First-principles data

r2SCAN+rVV10 gives a Ga dangling bond (backed by three As) near the interface of Al2O3 on In0.5Ga0.5As(110) (1.2 Å into the In0.5Ga0.5As from interface 1, the upper (110) face of In0.5Ga0.5As against Al2O3, total charge 0, reaction: Ga• + NH3 → Ga-NH2 + H) (remark: one path at one site in one model; the released atom ends up bonded, not free; not checked against measurements) an IS energy referenced to the separated reactants, neutral dangling bond and gas-phase NH3 of -0.31 eV and a relative energy of the transition state (zero: separated neutral dangling bond and NH3 gas molecule) of 0.72 eV.
r2SCAN+rVV10 gives the reaction O-H* + BCl3 + MeNH2 → O-BCl2* + MeNH2·HCl (first ligand exchange) on low-cristobalite SiO2(101) carrying 4.9 single (Q³) SiOH groups per 100 Å² (periodic cell with a 1.63 nm² cross section) (remark: this method missed its lab check on barriers; a barrierless path may exist; a higher saddle may lie on the way; the saddle covers only a later part of the step; the saddle covers only part of the step) a reverse activation barrier E_a,r with respect to the adsorbed products of 0.13 eV.
ωB97M-V/SMD//B3LYP-D4 predicts that the second transition state in the aqueous cleavage of the Zn-Se bond of Zn(OH)(H2O)2-SeH (a cluster model of ZnSe) by HF (3 further explicit waters, etchant at 1 mol/L, a path on which the metal first binds the new group; at this point: Zn-Se breaks) has a Zn-Se WBO (bond to leaving group) of 0.06, a charge of the central Zn in Knizia's intrinsic atomic orbital scheme of 1.57 e and a partial charge on the leaving selenium from intrinsic atomic orbital analysis of -0.87 e.
HSE predicts that iridium substituting for molybdenum (Ir_Mo) in 3R-molybdenum disulphide has a shortest Ir–S separation, defect charge +1 of 2.32 Å, a displacement of Ir from the lattice site in charge state +1 of 0.28 Å, a shortest Ir–S separation, defect charge 0 of 2.32 Å, a displacement of Ir from the lattice site in charge state 0 of 0.30 Å, a shortest Ir–S separation, defect charge -1 of 2.27 Å and a displacement of Ir from the lattice site in charge state -1 of 0.60 Å.
GGA-PBEsol gives one adsorbed F atom on an Rh(110) substrate (remark: not checked against measurements) an E_ads (vs. isolated atom, negative = bound) of -4.234 eV.
r2SCAN ΔSCF gives a Hf atom (bonded to 7 O at 2.04 to 2.50 Å; bonded to the added O; 3.2 Å into the amorphous HfO2 from the electrode's outer plane) at interstitial O (1.4 Å outside the electrode's outer plane) in a stack of W(110)/amorphous HfO2/W(110) with an excess of 6.2 O atoms nm⁻² (remark: atoms' shifts narrowly missed their lab check; one small model of the interface; the stack has a lower, rebuilt form; without the defect, a final state screened by an electron from the metal, up to 1 eV under the poorly screened one; a final state screened by an electron from the metal, up to 1 eV under the poorly screened one; the frozen core made Hf's shifts 21% too large in test molecules) a Hf 4f binding energy shift with respect to the same atom without the defect of 0.31 eV.
LAK on r2SCAN geometries gives an O atom (bonded to 3 In and 1 Zn; 3.80 Å from the defect) at interstitial H (charge +1; as a hydroxyl; nearest metals In at 2.4 Å, Zn at 2.5 Å, In at 2.6 Å, In at 2.7 Å and In at 3.0 Å) in In-Ga-Zn oxide (amorphous, 5:1:6 metal atomic ratio) (remark: such values missed their lab check; a learned potential made the glass) a ¹⁷O QCC (C_Q) of 2.94 MHz.
LAK on r2SCAN geometries gives a Zn atom (bonded to 4 O; 2.54 Å from the defect) at an O vacancy holding two H (charge +2; as one H on metal and a hydroxyl; the missing O was bonded to 4 Zn; nearest metals Zn at 1.7 Å, Zn at 2.0 Å, Zn at 2.2 Å, Zn at 2.6 Å and In at 3.1 Å) in amorphous In-Zn-O with In:Zn = 1:5 (remark: such values missed their lab check; a learned potential made the glass; includes a lasting rearrangement of the glass; the sign means little, as η is near 1) a zinc-67 quadrupolar coupling C_Q of -24.1 MHz.
r2SCAN ΔSCF predicts that an O atom (of a hydroxyl; neighbours Ga at 1.88 Å (which has 5 O), Zn at 1.96 Å (4 O); H at 1.002 Å; 1.0 Å from the defect) at interstitial H (charge +1; as a hydroxyl; nearest metals Zn at 2.3 Å, Ga at 2.3 Å, Zn at 2.8 Å, Ga at 2.9 Å and Ga at 3.0 Å) in amorphous In-Ga-Zn oxide (In:Ga:Zn = 1:3:2) (remark: a learned potential made the glass; includes a lasting rearrangement of the glass; without the cell's charged background, about 0.2 eV higher per unit of positive charge) has an O 1s core-level binding energy shift relative to the O average in the defect-free film of 1.10 eV.
r2SCAN+rVV10 with HSE06 band edges gives manganese substituting for magnesium (Mn_Mg) in ordered Mg0.75Cd0.25Te (No. 215) (atomically ordered alloy) (remark: not converged with the cell's size; spin-orbit coupling matters here, and is left out; less sure for a partly filled d or f shell; a charge may not be stable; the host's gap may be too narrow; this method missed its lab check) a (+/0) defect level above the top of the valence band of 0.07 eV and a donor ionization energy (+/0) of 2.69 eV.
HSE predicts that a lanthanum–tungsten defect pair (La_Zr–W_Hf) in ordered Hf0.5Zr0.5O2 (No. 7) (ordered phase of the alloy, minimum-energy defect configuration at each q) (remark: not checked against measurements) has an Ω_rel at q = 0 of 9.4 Å^3.
r2SCAN-D4//ωB97X-D3(BJ) gives the gas-phase reaction of CpNi(allyl) with SiCl4 to give CpNiCl and SiCl3CH2CHCH2 (remark: not checked against measurements; part of the path wasn't followed, so the barrier may be higher) a ΔH‡(298 K) relative to separated reactants on the singlet surface of 124.9 kJ mol⁻¹.
r²SCAN gives an O atom (bonded to 2 In and 1 Zn; 3.32 Å from the defect) at an O vacancy holding one H (charge +1; as H on metal; the missing O was bonded to 2 In and 2 Zn; nearest metals Zn at 2.0 Å, In at 2.1 Å, In at 2.4 Å, Zn at 2.5 Å and Zn at 3.5 Å) in In-Ga-Zn oxide (amorphous, 2:1:3 metal atomic ratio) (remark: such values missed their lab check; a learned potential made the glass) a ¹⁷O QCC (C_Q) of 5.26 MHz and an asymmetry η_Q of the quadrupole coupling tensor of 0.55.
PBE0-D3(BJ)/SMD//B3LYP-D4 gives the aqueous cleavage of the Ge-O bond of Ge(GeH3)2(OH)-OGeH3 (a cluster model of germanium's native oxide) by H2O2 (keeping its O-O bond) (3 further explicit waters, etchant at 1 mol/L, associative path) (remark: this method missed its lab check; the change with temperature is unreliable) a base-10 logarithm of the per-bond Eyring rate in s⁻¹ at 80 °C and an etchant concentration of 1 mol L⁻¹ of -1.4.
ωB97X-D3(BJ) predicts that gaseous AsMe2(SiMe3)⁺ (doublet, cation of: dimethyl(trimethylsilyl)arsine) has a net atomic charge of arsenic in the Hirshfeld scheme of 0.38 e, a Hirshfeld fragment charge per coordinated methyl group of 0.11 e, a Hirshfeld charge of the Si(CH3)3 ligand of 0.40 e, a Hirshfeld atomic spin population of arsenic of 0.74, a Hirshfeld spin population per CH3 ligand of 0.07 and a Hirshfeld spin population on the trimethylsilyl ligand of 0.12.
r²SCAN gives H_i in the interfacial region of Si3N4 on Si(111) (on the a-Si3N4 side, 0.6 Å from interface 1, bonds: 1 N at charge +1, 1 Si at charge -1) (remark: one site in one model; one charge is only metastable; the glass itself may hold the carrier; its depth differs with its charge; the same calculation in HSE06 missed its lab check) a thermodynamic transition level ε(+1/-1) relative to the Si valence band maximum of 1.41 eV.
HSE06 on r2SCAN+rVV10 geometries gives rocksalt-structured GaN with 16.7% of its cation sites taken by Mg and 8.33% by Ta (fully relaxed, single Ga36Mg8Ta4N48 SQS) (remark: the same calculation in r2SCAN+rVV10 missed its lab check) a relative energy (wurtzite phase = 0) of 596.6 meV per formula unit.
r2SCAN+rVV10 predicts that the reaction Se-Se + HBr → Se-Br + H-Se of one molecule with one Se-Se bond in amorphous phase of GeSe2 (at one 2.36 Å bond picked as typical, with the attacked Se bonded to 1 Ge and 1 Se, and the leaving Se to 1 Se and 1 Ge at an angle of 101° to the bond) (remark: this method missed its lab check on reaction energies; a learned potential made the glass) has a Gibbs free energy of reaction at 25 °C with each gas at 1 bar of 0.80 eV, a Gibbs free energy of reaction at 400 °C with each gas at 1 bar of 1.35 eV and a Gibbs free energy of reaction at 900 °C with each gas at 1 bar of 2.04 eV.
PBEsol on HSE06 geometries predicts that a nitrogen–vacancy defect pair (N_O–v_Al) in theta-aluminum oxide (charge -1, spin 1/2, on the Al site with 4 O at a mean 1.77 Å and the O site with 3 Al at a mean 1.79 Å, about C1 symmetry, nucleus: Al with 3 O at 1.74 to 1.78 Å and 1 N at 1.89 Å, 1.89 Å from the atom with the most spin) (remark: this charge is never the stable one) has an e²qQ/h of ²⁷Al of 11.0 MHz and a Voronoi spin population of the atom of 0.010 electrons.
harmonic transition-state theory on RPBE//rev-vdW-DF2 predicts that splitting of SiBr2(CH3)2* into co-products SiBr2CH3* and CH3* on the (110) face of tungsten (remark: the path may rise further; only an estimate, as no saddle converged; further bonds break past the saddle; the reactant is unbound in this method, so this means little) has a log10 of the forward rate constant in s⁻¹ at 200 °C of 4.8, a log10 of the forward rate constant in s⁻¹ at 300 °C of 6.1 and a log10 of the forward rate constant in s⁻¹ at 400 °C of 7.0.
PBEsol on HSE06 geometries gives a sulfur–sulfur defect pair (S_O–S_O) in beta-gallium(III) oxide (charge +1, spin 1/2, on the O site with 3 Ga at a mean 1.91 Å and the O site with 3 Ga at a mean 1.91 Å, about Ci symmetry, nucleus: Ga with 3 O at 1.81 to 1.83 Å and 1 S at 2.22 Å, 2.22 Å from the atom with the most spin, mean of 2 alike) (remark: this charge is never the stable one) a nuclear quadrupole coupling constant (NQCC) of gallium-69 of 23.5 MHz and a Voronoi spin population of the atom of 0.000 electrons.
harmonic transition-state theory on rev-vdW-DF2 predicts that the elementary step CH3C(O)2CHC(CH)O* + * → CH3C(O)2CHC(C)O* + H* on Ir(100) (remark: this method missed its lab check on barriers) has a log10 of the forward rate constant in s⁻¹ at 200 °C of 5.0, a log10 of the forward rate constant in s⁻¹ at 300 °C of 6.5, a log10 of the forward rate constant in s⁻¹ at 400 °C of 7.5 and a log10 k_b (s⁻¹ per site, unit coverages) at 300 °C of 4.6.
PBEsol on r2SCAN geometries predicts that vacancy-mediated migration of lithium in purple gold (No. 225) (replacing aluminum, with an aluminum-site vacancy as its partner) (remark: not checked against measurements) has an E_b(solute–vacancy), with E_b > 0 for attraction of 0.13 eV.
HSE06 + one-dimensional multiphonon theory predicts that N on O's site next to a vacancy of Zn in InGaZnO4 (P2/m) (with its cations ordered, on the O site with 2 Ga + 2 Zn neighbours at a mean 1.99 Å, net spin 2 μB at charge +1 and 1 μB at charge 0) (remark: one charge is never the lowest (negative U); other routes probably dominate; such values missed their lab check badly, and real capture can be far faster) has an electron capture cross section by direct multiphonon emission at 300 K for the defect in charge state +1 of 1.3e-17 cm², an electron capture cross section by direct multiphonon emission at 150 K for the defect in charge state +1 of 5.9e-18 cm², an electron capture cross section by direct multiphonon emission at 450 K for the defect in charge state +1 of 1.8e-17 cm², an electron trapping coefficient at 300 K via direct multiphonon emission, trap charge state +1 prior to capture of 3e-10 cm³/s and a thermal activation energy of σ_n near 300 K, electron capture at q = +1 of 0.03 eV.